Simulation summary

Task: estimate the HSE06 result for a native carbon interstitial next to fluorine at an interstitial site in 4H-silicon carbide (4H polytype, charge -2, spin 1/2, about Cs symmetry, nucleus: C with 4 Si at 1.84 to 1.90 Å, 2.64 Å from the atom with the most spin, mean of 2 alike).
Answer: principal ¹³C hyperfine value (smallest in size) 57.5 MHz, principal ¹³C hyperfine value (middle in size) 57.9 MHz, principal ¹³C hyperfine value (largest in size) 72.3 MHz and core-polarization part of the isotropic ¹³C hyperfine coupling -3.91 MHz